Computed values

tetragonal Ta3Os in P4/mmm was studied in r²SCAN, where its N(E) within ~0.4 eV of EF equals 0.430 states/eV per atom.
Within LDA, the tetragonal BaCaPb(001) surface in P4/nmm (8.4 Å slab) is found to have an EA of 2.07 eV.
Mn at the Cu position (MnCu) in tetragonal Ni2CuAl3 in P4/mmm (1-in-4 replacement) was studied in HSE06 (remark: doubtful), where its cell spin magnetic moment equals 4.21 Bohr magnetons.
Hf2IrSi2 in P4/mbm was studied in PBEsol, where its formation enthalpy equals -1.04 eV/atom.